{"formula": "monoclinic C6H8N2O4", "sg": "P21/c, monoclinic", "xc": "r2SCAN+rVV10", "nearest-neighbour bond length d(H–O) [Å]": 1.03, "nearest-neighbour bond length d(C–H) [Å]": 1.08, "nearest-neighbour bond length d(C–O) [Å]": 1.22, "nearest-neighbour bond length d(C–N) [Å]": 1.33}
{"formula": "CaYRu4", "sg": "F-43m", "xc": "r2SCAN meta-GGA", "Ru–Ru nearest-neighbor distance [Å]": 2.66, "nearest-neighbour bond length d(Ca–Ru) [Å]": 3.13, "nearest-neighbour bond length d(Y–Ru) [Å]": 3.13}
{"formula": "orthorhombic Ca3YB24", "sg": "Cmmm, orthorhombic", "xc": "r2SCAN meta-GGA", "B–B nearest-neighbor distance [Å]": 1.65, "nearest-neighbour bond length d(Ca–B) [Å]": 3.02, "nearest-neighbour bond length d(Y–B) [Å]": 3.03}
{"formula": "Ta3Mo(PO4)6", "sg": "R3", "xc": "r2SCAN+U", "nearest-neighbour bond length d(P–O) [Å]": 1.49, "nearest-neighbour bond length d(Ta–O) [Å]": 1.94, "nearest-neighbour bond length d(Mo–O) [Å]": 2.10}